First-principles data

Calculations on $\mathrm{Au_{Ru}}$ in RuTa$_3$ (P4/mmm) (substituted fraction x = 1/8) with PBEsol yield a lattice constant a of 3.206 Å, a lattice constant c of 6.460 Å, a mean distance from the doped site to its 8 nearest neighbours of 2.792 Å and a change in volume per atom of 0.794 %. Calculations on Cl substituting for S (3-fold site) in Cs2PbZn2S4 (C2/m) (1 in 12) with r²SCAN yield a lattice constant a of 16.74 Å, a lattice constant b of 4.075 Å, a lattice constant c of 8.064 Å, a mean distance from the doped site to its 3 nearest neighbours of 2.771 Å and a change in volume per atom of 2.645 %. Calculations on $\mathrm{Hg_{Au}}$ (next to 2 Au and 4 Pt) in Au$_5$Ba$_2$Pt$_5$ (Pmmm) (10% Hg substitution) with r²SCAN (remark: doubtful: the k-mesh, or the interpolation on it, may be too coarse) yield a lattice constant a of 4.477 Å, a lattice constant b of 5.652 Å and a lattice constant c of 9.846 Å. Calculations on $\mathrm{Be_{Si}}$ in AlCo$_2$Si$_2$ (P$\bar{3}$m1) (16.7% Be substitution) with r²SCAN yield a lattice constant a of 3.883 Å, a lattice constant c of 4.568 Å, a mean distance from the doped site to its 11 nearest neighbours of 2.518 Å and a change in volume per atom of -0.859 %. Calculations on AlAs$_4$Ga$_3$ (P3m1) with r²SCAN yield a lattice constant a of 3.997 Å, a lattice constant c of 13.17 Å, a density of 4.882 g/cm³, a mean distance to the nearest neighbour of 2.452 Å and a shortest distance between two atoms of 2.449 Å. Calculations on $\mathrm{Hf_{Nb}}$ in F$_6$NbV (Fm$\bar{3}$m) (substituted fraction x = 1/4) with r²SCAN (remark: not the ground state) yield a lattice constant a of 8.065 Å, a mean distance from the doped site to its 6 nearest neighbours of 1.994 Å and a change in volume per atom of 0.877 %. Calculations on Pb substituting for Al in CoGa4Al (I4/mcm) (1 in 4) with r²SCAN yield a lattice constant a of 6.332 Å, a lattice constant c of 9.596 Å, a mean distance from the doped site to its 2 nearest neighbours of 2.507 Å and a change in volume per atom of 4.519 %. Calculations on B$_5$Br$_2$Cu$_{10}$In$_5$Se$_{18}$ (P1) (two solute atoms far from each other) with r²SCAN yield a lattice constant a of 10.25 Å, a lattice constant b of 10.47 Å, a lattice constant c of 10.27 Å and a shortest distance between the two Br atoms of 4.486 Å. With r²SCAN, we obtain for vanadium incorporated on the Mn sublattice (site 1 of 2) in Co$_2$FeMn$_3$Ni$_{10}$ (Fmmm) (substituted fraction x = 1/6) (remark: doubtful) a lattice constant a of 7.122 Å, a lattice constant b of 9.970 Å, a lattice constant c of 9.982 Å, a mean distance from the doped site to its 12 nearest neighbours of 2.485 Å and a change in volume per atom of -0.259 %. Calculations on $\mathrm{N_{O}}$ (site 4 of 6) in O$_3$V (C2/m) (substituted fraction x = 1/24) with rVV10 yield a lattice constant a of 11.74 Å, a lattice constant b of 3.639 Å, a lattice constant c of 10.53 Å, a mean distance from the doped site to its 3 nearest neighbours of 1.956 Å and a change in volume per atom of -0.643 %. With r²SCAN, we obtain for AsLiSSe (Pm) a lattice constant a of 3.925 Å, a lattice constant b of 3.755 Å and a lattice constant c of 5.675 Å. With HSE06+D3, we obtain for Sb$_3$ScSe$_4$Te$_2$ (Pm) a lattice constant a of 7.076 Å, a lattice constant b of 4.032 Å, a lattice constant c of 10.15 Å, a density of 5.787 g/cm³, a mean distance to the nearest neighbour of 2.775 Å and a β of the conventional cell of 103.6 °.